First-principles data

With DFT (PBEsol), we obtain for AgNb (space group P4/nmm) an average DOS within approximately ±0.2 eV of the Fermi level of 0.745 states/eV per atom.
Calculations on MgLa2Y (space group P4mm) (+1.6% biaxial strain in the (001) plane) with HSE06 hybrid DFT yield an average DOS within approximately ±0.2 eV of the Fermi level of 1.026 states/eV per atom, a ⟨vF⟩ of 2.987 10⁵ m/s, a ΔE vs. the undeformed cell of 1.973 meV atom⁻¹ and a mean in-plane stress σ∥ (positive = tensile) of 0.665 GPa.
Calculations on Sn₂AgIrMg₄ (space group P6̄m2) with rVV10 yield an average DOS within approximately ±0.2 eV of the Fermi level of 0.303 states/eV per atom.
With r2SCAN+rVV10, we obtain for In₂Ca₃Ge (space group Cmmm) (remark: doubtful) an average DOS within approximately ±0.2 eV of the Fermi level of 0.240 states/eV per atom.